When a top Fe atom (originally bonded to 5 Cl) carrying 1 TMEDA (TMEDA = tetramethylethylenediamine) on FeCl$_2$(10$\bar{1}$4) slab (1.50 nm² cell) is calculated with r2SCAN+rVV10, the Bader charge of the Fe atom is 1.32 e, the total Bader charge of the ligands is 0.17 e, the outward displacement of the Fe atom is 0.43 Å, the length of the Fe atom's shortest bond to the surface is 2.33 Å and the number of the Fe atom's remaining bonds to the surface is 5.
We ran r2SCAN on a Fe dopant on a Ga site (FeGa) in GaAl$_3$P$_4$ [P$\bar{4}$3m] (an ordered alloy) and found that its Bader charge of the Fe atom (defect charge 0) is 0.96 e and its Bader charge of the Fe atom (defect charge -1) is 0.82 e.
When interstitial Fe in Ga7AlAs8 [F-43m] (an ordered alloy) is calculated with r2SCAN, the Bader charge of the Fe atom (defect charge +2) is 0.70 e, the Bader charge of the Fe atom (defect charge +1) is 0.46 e and the Bader charge of the Fe atom (defect charge 0) is 0.23 e.